Formula	Symmetry	Case	Functional	Result
AsNbO4	#2	-	rVV10	K_0 54 GPa
NaBeP (11-20) surface	#187	3.7-Å-thick slab	DFT-LDA	VBM depth below vacuum 3.43 eV
Be2Nb3	#127	vanadium-for-Nb substitution (12-fold site), on 1 of 18 sublattice sites	MACE-MPA-0 (machine-learned potential)	substitutional energy 0.21 eV
ZrAuIn	P-62m	(10-10) surface, 6.2 Å film	DFT-LDA	calculated bandgap 0.00 eV
Ir3Pt	#139	Ni_Pt defect, on 1 of 8 sublattice sites	PET-OMat-S (machine-learned potential)	substitutional energy -0.14 eV
Sr2In2O5	-	(100) slab, ~14 Å thick, indexed on the ordered crystal's axes, outermost Sr replaced by Ba	HISS	calculated lowest direct band-gap energy E_dir 3.870 eV
scandium monosilicide (001) surface	#62	7.9-Å-thick slab	TASK	DOS near E_F (about ±0.2 eV) 0.627 states/eV per atom
Al4TiGeO10	#38	Ti_Al[0] defect (site 2 of 2), relative to the pure elements, supercell of 48 atoms	r2SCAN meta-GGA	E_form 0.70 eV
Sc4Ru3Ga	#166	V_Sc[0] defect (next to 1 Ga, 7 Ru and 6 Sc), periodic cell with 32 atoms	r2SCAN meta-GGA	DOS near E_F (about ±0.4 eV) 0.503 states/eV per atom
orthorhombic MgSiN2	Pna21	Re substituting for Mg, 25% Re	r²SCAN0	calculated HOMO-LUMO energy gap ΔE_HL 2.323 eV; total spin moment m_s of the cell 1 μB
Y2FeGa6	#225	-	HSE06 hybrid DFT	total magnetic moment per atom 0.26 μB per atom
CoPt6Ni5	Cmmm	-	DFT (PBEsol)	E_form -0.09 eV atom⁻¹